## 5-layer MoSe2 with AbA BcB AbA CaC AbA stacking, stacking notation starts at the bottom, capitals mark anions
r²SCAN+rVV10 results
remark: not checked against measurements
average electrostatic potential at the atoms of layer 5 relative to those of layer 4 (layers numbered from the bottom): -54.1 mV
sheet density of electrons donated by layer 4 to layer 5 above: 1.59 ×10¹² cm⁻²

## 6-layer stack of BN in Ab Bc Ab Bc Ca Bc stacking, stacking notation starts at the bottom, capitals mark anions
r²SCAN+rVV10 results
remark: not checked against measurements
average electrostatic potential at the atoms of layer 5 relative to those of layer 4 (layers numbered from the bottom): 118.4 mV
sheet density of electrons donated by layer 4 to layer 5 above: -3.23 ×10¹² cm⁻²
average electrostatic potential at the atoms of layer 6 relative to those of layer 5 (layers numbered from the bottom): -139.3 mV
sheet density of electrons donated by layer 5 to layer 6 above: 3.30 ×10¹² cm⁻²